DFT results

| Crystal | Symmetry | Case | Theory | Remark | Surface energy [J/m2] |
|---|---|---|---|---|---|
| CdSiN2 | Pna21 | (210) surface | r2SCAN+rVV10 | may be polar | 2.1 |